1. KZnP (space group P63/mmc): r²SCAN+rVV10 net moment 0.0 μB/atom
2. ScZr₂Ir₃SnTe₂ (space group Cm): r²SCAN+rVV10 net moment 0.0 μB/atom
3. BeGa₁₉Nb₄PO₄₀ (space group P1): r2SCAN net moment 0.0 μB/atom
4. KTa₈B₂Te₈ (space group Cm): r2SCAN net moment 0.0 μB/atom
5. BiHgO₂Cl (space group C2/m): r²SCAN+D4 net moment 0.0 μB/atom
6. Na₂ZnSiSe₄ (space group P4/nbm): r²SCAN+rVV10 net moment 0.0 μB/atom
7. AuIn₃As₂Te₂ (space group P-4m2): r2SCAN net moment 0.0 μB/atom
8. La₈Ta₆SiTeO₃₂ (space group P1): r²SCANh net moment 0.0 μB/atom